Compound  Space group  Case  Theory  Remark  E_seg per B atom (bulk → relaxed cleavage surface, negative values weaken cohesion) [eV]  Change in relaxed work of separation ΔW_sep/W_sep,0 relative to the pure crystal [%]  Relaxed work of separation W_sep (both surfaces combined) [J/m2]
CoSi2  Fm-3m  cleavage fracture on a (111) plane decorated with B_Si substitutional defects, fluorite-type structure, 2.05 B per nm² (1 per 4 primitive surface cells), charge-neutral cell, cleaved between atomic planes 1.53 Å apart, Si-terminated on both sides  RPBE on rescaled r2SCAN geometries  not checked against measurements  -0.43  -5.2  2.49